compound; system; functional; remark; energy change on moving La from the middle of the film to the given site (negative if favorable) [eV per La]
isolated slab with 6 metal-atom layers built from bulk ferroelectric Pca21 ZrO2 in the (100) orientation; polar axis c, 1×2 cell, bare, doped with 1 La for Zr and 1 F for O per 51 Å² cell, dopants in the outermost cation layer; LDA on r²SCAN+rVV10 geometries; "the same calculation in r2SCAN+rVV10 missed its lab check; the doped film is only metastable"; -1.920